First-principles data

PET-MAD-S 1.6 (machine-learned potential) run on Cu2Al3 in I4/mmm, Cd substituting for Al (next to 8 Al and 4 Cu), 1 in 15 finished: substitution energy E_sub = 0.65 eV
vdW-DF-cx run on Mo1 S3 Se1 Ta1 in P3m1, No. 156, I substitutional on S (site 1 of 3), 1 in 12 (remark: doubtful: it includes the strain energy of another functional's geometry) finished: substitution energy E_sub = 0.45 eV